First-principles data

La on Hf's site next to interstitial H in HfZrO4 (space group Pc) (polar orthorhombic phase, Hf and Zr in alternate (001) planes, charge +1, spin 1/2, about C1 symmetry, nucleus: Zr with 7 O at 2.02 to 2.30 Å, 4.01 Å from the atom with the most spin) was studied in HSE (remark: a lower, rearranged state exists; the isotropic part lacks core polarization), where its ⁹¹Zr anisotropic hyperfine coupling constant b (A∥ = a + 2b) equals -5.55 MHz.
A Ga atom (with a share of the trapped electrons; neighbours O at 1.91, 1.91 and 1.93 Å; nearest metal Zn at 2.42 Å; 1.98 Å from the defect) at an O vacancy holding one H (charge -1; as H on metal; the missing O was bonded to 1 In, 1 Ga and 2 Zn; nearest metals Ga at 2.0 Å, Zn at 2.1 Å, Zn at 2.1 Å, In at 2.5 Å and Ga at 3.3 Å) in amorphous indium gallium zinc oxide with an atomic ratio of In:Ga:Zn = 3:1:2 was studied in r²SCAN (remark: not checked against measurements; a learned potential made the glass; it may ionize in a larger cell; metals trap two of the electrons, and in HSE06 such forms are almost never as stable as charge +1; without the cell's charged background, about 0.2 eV higher per unit of positive charge; with the core hole its sign may differ), where its initial-state chemical shift of the Ga 1s binding energy from its mean in the defect-free film equals -0.02 eV and its initial-state Ga 1s core-level binding energy shift relative to the same atom in the defect-free structure equals -0.24 eV.
cubic FeAl (iron monoaluminide) (space group Pm-3m) was studied in GGA-PBEsol, where its cell length a equals 2.842 Å. As measured, it has a = 2.91 Å (B2).
Within HSE, an O vacancy near the interface of amorphous ZrO2 on amorphous SiO2 (4.7 Å into the amorphous ZrO2 from interface 2, at a site bonded to 2 Zr) (remark: one site in one model; a metastable level; the glass itself may hold the carrier; includes a wider rearrangement of the stack; not converged with the cell's size; an unsure charge correction; a lower structure may be missing; this method missed its lab check) is found to have a Fermi level above the amorphous ZrO$_2$ VBM at which charge states +2 and +1 have equal formation energy of 4.55 eV, a (+2/+1) charge transition level below the CBM of amorphous ZrO$_2$ of 0.51 eV, a Fermi level above the amorphous SiO$_2$ VBM at which charge states +2 and +1 have equal formation energy of 5.10 eV and a (+2/+1) charge transition level below the CBM of amorphous SiO$_2$ of 2.38 eV.
The reaction 1/2 O2(g) → O(surface) on initially bare ZrN(100), after adsorbing 4.8 O per nm² (0.84 nm² cell) was studied in RPBE//r²SCAN+rVV10 (remark: not checked against measurements; a rebuilt layer, which a real surface needn't reach), where its mean differential reaction energy over the range from zero to this coverage equals -3.74 eV and its incremental reaction energy, averaged from 2.4 per nm² up to this coverage equals -4.39 eV.
near-interfacial C_i defect in an a-HfO$_2$/a-InGaZn$_4$O$_7$ stack (4.3 Å into the amorphous HfO2 from interface 1, bonded to 3 O at charge +4, bonded to 1 Hf + 2 O at charge +2, Fermi level at the VBM of amorphous InGaZn4O7, against graphite) was studied in r²SCAN (remark: one site in one model; not converged with the cell's size; not checked against measurements), where its E$_{form}$(q = +2) equals -0.92 eV.
Within r²SCAN, interstitial H near the interface of amorphous La2O3 on amorphous SiO2 (5.5 Å into the amorphous La2O3 from interface 1, bonded to 1 La + 1 O at charge +2, bonded to 4 La at charge -1, Fermi level at the VBM of amorphous La2O3, against H2 molecules) (remark: one site in one model; not checked against measurements) is found to have an E$_{form}$(q = +2) of -2.33 eV.
the aqueous oxidation of the Ge-H bond of GeH2(GeH3)-H (a cluster model of germanium) by H2SO5 (3 further explicit waters, etchant at 1 mol/L, its parts already together, one-step oxidation) was studied in r²SCAN-D4/SMD//B3LYP-D4 (remark: this method missed its lab check; B3LYP-D4 and ωB97M-V disagree, so the saddle may be misplaced; ωB97M-V's barriers for Ge and SiGe are far above those from measured etch rates), where its Gibbs free energy barrier at 25 °C (largest rise from the reactants or any preceding minimum) equals 61.7 kJ mol⁻¹ and its base-10 logarithm of the per-bond Eyring rate in s⁻¹ at 25 °C and a pre-associated etchant concentration of 1 mol L⁻¹ equals 2.0.